Simulation summary

With r2SCAN, we obtain for ReMo3S7Se (#156) (remark: doubtful: it includes the strain energy of another functional's geometry) a formation energy of -0.8 eV/atom. Calculations on Ca2Pd6Ga (#12) (+2% strain along the [100] axis, no transverse cell relaxation) with r2SCAN+rVV10 yield a density of states within about 0.2 eV of the Fermi level of 0.325 states/eV per atom.